DFT results

According to PBE0, a W-on-Hf substitution adjacent to a H interstitial defect in monoclinic hafnium oxide (remark: some electrons of W_Hf–H_i(-2) may be the host's own) has an ε(-1/-2) − Ev of 5.40 eV.